[r2SCAN+rVV10] clean Cu(111) surface, surface Cu atom (bonded to 9 Cu, and to N of the adsorbate; 0.1 Å above the adsorbate-free surface's top heavy atom; one of 3 alike) beside the adsorbed product of the step NMe2* → NMe* + CH3* (earlier: NMe2 is adsorbed alone), coverage 1.14 × 10¹⁴ cm⁻² (remark: the product may have lower forms): smallest bond length d(Cu–Cu) = 2.45 angstrom, longest Cu–Cu bond = 2.64 angstrom, copper–nitrogen bond distance to the adsorbate = 1.90 angstrom